Fe3Co7 (P4/mmm) by r²SCAN -> modulus of rigidity 114 GPa, Young's modulus E 288 GPa